Calculated properties

At the DFT (PBEsol) level, a (11-20)-cut slab of AgPt2 (~12 Å thick ({110} of the parent cubic lattice), outermost Ag replaced by Li) shows a mean density of states in a window of roughly ±0.2 eV centred on EF of 1.138 states/eV per atom.

According to hybrid DFT (HSE06), a trigonal TaHf2C2N(11-20) slab [P3m1] (slab thickness = 9.6 Å) has a mean density of states in a window of roughly ±0.2 eV centred on EF of 0.249 states/eV per atom.

At the hybrid DFT (HSE06) level, tetragonal RhIr8 [I4/mmm] shows a mean density of states in a window of roughly ±0.2 eV centred on EF of 0.707 states/eV per atom.

At the DFT (PBEsol) level, an orthorhombic Al6Rh5Ru(0 0 1) slab [Immm] (slab thickness = 12.6 Å) shows a mean density of states in a window of roughly ±0.2 eV centred on EF of 0.353 states/eV per atom.

At the DFT (LDA) level, a monoclinic Y6CSe3S2(0 1 0) slab [C2/m] (slab thickness = 11.6 Å) shows a mean density of states in a window of roughly ±0.2 eV centred on EF of 0.579 states/eV per atom.

According to hybrid DFT (HSE06), the (100) surface of SrLa4Te5 [I4/mmm] (9.1 Å film) has a mean density of states in a window of roughly ±0.2 eV centred on EF of 0.520 states/eV per atom.

According to DFT (r2SCAN), a (11-20)-cut slab of RhTiGe (≈9-Å-thick layer, indices in the ordered crystal's lattice basis) has a mean density of states in a window of roughly ±0.2 eV centred on EF of 0.750 states/eV per atom.

At the optB88-vdW level, a tetragonal NiTa8(1 1 0) slab [I4/mmm] (slab thickness = 13.5 Å) shows a mean density of states in a window of roughly ±0.2 eV centred on EF of 1.094 states/eV per atom.

At the rVV10 level, a two-dimensional crystal of monoclinic VNbS5 [P21/m] (1-layer) shows a mean density of states in a window of roughly ±0.2 eV centred on EF of 0.416 states/eV per atom.

According to MS0, the (100) surface of CaMgGa2Al [I-4m2] (8.5 Å film) (remark: doubtful) has a mean density of states in a window of roughly ±0.2 eV centred on EF of 0.371 states/eV per atom.

According to rev-vdW-DF2, a hexagonal AlPdMg2(0001) slab [P63/mmc] (slab thickness = 8.6 Å) has a mean density of states in a window of roughly ±0.2 eV centred on EF of 0.320 states/eV per atom.

According to r2SCAN+rVV10, a tetragonal Zn3Ca2Sr(1 1 0) slab [P4/mmm] (slab thickness = 10.4 Å) has a mean density of states in a window of roughly ±0.2 eV centred on EF of 0.845 states/eV per atom.

At the DFT (LDA) level, a rhombohedral Hf2C(10-11) slab [R-3m] (slab thickness = 11.1 Å) shows a mean density of states in a window of roughly ±0.2 eV centred on EF of 0.637 states/eV per atom.

According to r2SCAN+rVV10, a rhombohedral Rh2BaSb(10-10) slab [R-3m] (slab thickness = 3.9 Å) (remark: doubtful: the average over energy may be far from the value at the Fermi level itself, and can even change the other way) has a mean density of states in a window of roughly ±0.2 eV centred on EF of 0.444 states/eV per atom.

At the r2SCAN+rVV10 level, a hexagonal AlCrTiC(11-20) slab [P-6m2] (slab thickness = 5.8 Å) shows a mean density of states in a window of roughly ±0.2 eV centred on EF of 0.546 states/eV per atom.

According to DFT (PBEsol), a tetragonal PdLaSb2(1 0 0) slab [P4/nmm] (slab thickness = 8.9 Å) has a mean density of states in a window of roughly ±0.2 eV centred on EF of 0.715 states/eV per atom.

According to hybrid DFT (HSE06), a (100)-cut slab of TiSiSb (about 9 Å thick, orientation given in the ordered crystal's axes, with vanadium in place of the outermost titanium) has a mean density of states in a window of roughly ±0.2 eV centred on EF of 0.400 states/eV per atom, a spin polarisation in the vicinity of the Fermi level of -16.78 % and a maximum local spin moment of 1.960 Bohr magnetons.

At the LDA (VWN) level, a rhombohedral ZnCuPt2(11-20) slab [R-3m] (slab thickness = 8.3 Å) shows a mean density of states in a window of roughly ±0.2 eV centred on EF of 0.552 states/eV per atom.

At the DFT (r2SCAN) level, cubic GaAgScLa [F-43m] shows a mean density of states in a window of roughly ±0.2 eV centred on EF of 0.841 states/eV per atom and an average Fermi velocity of 2.369 10⁵ m/s.

At the DFT (PBEsol) level, a tetragonal Co2Zr3Mg(1 0 1) slab [P4/mmm] (slab thickness = 11.8 Å) shows a mean density of states in a window of roughly ±0.2 eV centred on EF of 1.119 states/eV per atom, a spin polarisation in the vicinity of the Fermi level of -3.94 % and a maximum local spin moment of 0.755 Bohr magnetons.

According to DFT (PBEsol), a trigonal Pd2Co3Fe(10-10) slab [P-3m1] (slab thickness = 9.1 Å) has a mean density of states in a window of roughly ±0.2 eV centred on EF of 1.080 states/eV per atom, a spin polarisation in the vicinity of the Fermi level of -67.75 % and a maximum local spin moment of 2.714 Bohr magnetons.

At the v2-sregTM level, orthorhombic AlInBSb3 [Imm2] shows a mean density of states in a window of roughly ±0.2 eV centred on EF of 0.046 states/eV per atom.

At the DFT (PBEsol) level, the (010) surface of MnCo3Ga2 [Cmmm] (17.8 Å film) shows a mean density of states in a window of roughly ±0.2 eV centred on EF of 0.600 states/eV per atom, a spin polarisation in the vicinity of the Fermi level of 34.51 % and a maximum local spin moment of 2.800 Bohr magnetons.

At the hybrid DFT (HSE06) level, tetragonal AlTiN [I-4m2] shows a mean density of states in a window of roughly ±0.2 eV centred on EF of 0.418 states/eV per atom.

According to TASK, trigonal BiLa3S2 [P-3m1] has a mean density of states in a window of roughly ±0.2 eV centred on EF of 0.429 states/eV per atom.

According to HISS, a hexagonal Cu3Ir(10-10) slab [P63/mmc] (slab thickness = 13.4 Å) has a mean density of states in a window of roughly ±0.2 eV centred on EF of 0.446 states/eV per atom.

According to rev-vdW-DF2, a cubic CuAg2Mg(1 1 0) slab [Fm-3m] (slab thickness = 11.1 Å) has a mean density of states in a window of roughly ±0.2 eV centred on EF of 0.325 states/eV per atom.

According to DFT (r2SCAN), the (110) surface of Ni8Cu [I4/mmm] (15.6 Å film) has a mean density of states in a window of roughly ±0.2 eV centred on EF of 1.241 states/eV per atom, a spin polarisation in the vicinity of the Fermi level of -75.76 % and a maximum local spin moment of 0.848 Bohr magnetons.

At the hybrid DFT (HSE06) level, the (110) surface of V5W4Ru [P4/mmm] (8.6 Å film) shows a mean density of states in a window of roughly ±0.2 eV centred on EF of 0.631 states/eV per atom.

At the DFT (r2SCAN) level, tetragonal ZnPd4Ti4 [I4/mmm] shows a mean density of states in a window of roughly ±0.2 eV centred on EF of 0.832 states/eV per atom.

According to DFT (LDA), a rhombohedral InScO(10-11) slab [R-3m] (slab thickness = 11.8 Å) (remark: doubtful) has a mean density of states in a window of roughly ±0.2 eV centred on EF of 0.289 states/eV per atom.

At the DFT (PBEsol) level, an orthorhombic AlNi2Pt3(0 1 0) slab [Cmmm] (slab thickness = 5.8 Å) shows a mean density of states in a window of roughly ±0.2 eV centred on EF of 1.247 states/eV per atom, a spin polarisation in the vicinity of the Fermi level of -46.44 % and a maximum local spin moment of 0.690 Bohr magnetons.